Cu3S2TaTe2 [No. 35]
functional: HSE06+D3
calculated minimum direct energy gap: 2.35 eV
calculated energy gap including spin-orbit interaction: 1.76 eV
density: 6.45 g cm⁻³
formation energy with respect to competing phases: 100 meV per atom

GeNi5Si [No. 123]
functional: r²SCAN
shear modulus G: 95 GPa
elastic modulus: 246 GPa

zinc-blende CdTe [F-43m], (110) surface
functional: the study of adsorption in HSE06 (starting from r2SCAN+rVV10's structures)
CO adsorption energy (HSE06): -0.12 eV

LuNi5 [No. 191]
functional: r²SCAN
density: 10.04 g cm⁻³
formation energy with respect to competing phases: -15 meV per atom
cohesive energy: 4.90 eV per atom
density of states at the Fermi level: 0.72 per eV per atom

GaRh4Sc3 [No. 166], (01-18) face
functional: r²SCAN
γ_surf: 1.75 J/m^2

Ba24CoSn7O40 [I-4]
functional: r²SCAN
remark: the magnetic order is undecided
maximum on-site magnetic moment: 2.93 μ_B
net magnetization: 0.04 T
FM stabilisation energy against the most favourable competing order: 0.0 meV per magnetic atom

Ca16O32Si7Ti [No. 1]
functional: r²SCAN
B0: 107 GPa

ordered ZnSe0.2S0.8 [No. 160]
functional: DD-r2SCANH with spin-orbit coupling
calculated Eg: 3.19 eV

CuGe2Hf2 [No. 12], (001) face
functional: the study of adsorption in the RPA (on RPBE's orbitals and structures)
RPA energy of atop CO relative to its most stable non-atop site: -0.31 eV

Sb4Zr5 [No. 87]
functional: r²SCAN
atomic volume: 27.1 Å3/atom

N2Pt [No. 205]
functional: r²SCAN
electron DOS mass: 4.03 m0
m*_DOS,h: 1.94 m0
smallest vertical gap to the next band up among states near the conduction band edge: 0.00 eV
minimum directional electron effective mass: 0.60 m0
effective electron mass mn* in the direction of largest mass: 0.60 m0
abs(Ec↑ − Ec↓): 0.00 eV

RhSr2Zn [No. 11], neutral zinc vacancy (V(Zn))
functional: r²SCAN
change in total cell magnetization due to one vacancy: 0.00 μ_B

NiO3PScSr2 [No. 129]
functional: PBEsol
density: 4.90 g cm⁻³
formation energy with respect to competing phases: -4 meV per atom
density of states at the Fermi level: 0.19 per eV per atom

Co6Ge6Ti [No. 191]
functional: r²SCAN
formation energy from the elements: -0.14 eV per atom

In2SbSe [No. 123], (210) face
functional: r2SCAN+rVV10
γ_surf: 0.55 J/m^2

Ir2W [No. 71], (015) face
functional: r²SCAN
γ_surf: 2.90 J/m^2

Ag3As2Sr [No. 166]
functional: r²SCAN
net spin moment: 0.00 μB/atom

O6SnTi2 [No. 162], neutral titanium vacancy (V(Ti)), Ti-rich
functional: r²SCAN
ΔEf: 14.03 eV

MnO6Pb2Re [No. 12]
functional: r²SCAN
formation energy from the elements: -1.59 eV per atom

BiO8V2Y [No. 119]
functional: r²SCAN
formation energy from the elements: -2.71 eV per atom

Dy2InTe [P63/mmc]
functional: HSE06
remark: 4f levels left out
calculated Eg: 0.00 eV

A15 Nb3Pt [Pm-3n], (211) surface
functional: r²SCAN
remark: on (211), next to Nb
dissociative adsorption barrier of gas-phase CH4 (r2SCAN): 0.096 eV
DFT-r2SCAN reaction barrier for CH4 dissociation from the adsorbed molecular precursor: 0.44 eV
DFT-r2SCAN transition-state energy for bond cleavage in CH4: 0.10 eV
final-state energy for CH4 dissociation onto adjacent sites (r2SCAN): -0.75 eV

GaLaO6Te [No. 163]
functional: r²SCAN
calculated minimum direct energy gap: 4.24 eV

Th2S3 [Pnma], (100) surface
functional: r²SCAN
remark: perhaps lowered by a distortion
γ_surf: 0.86 J/m^2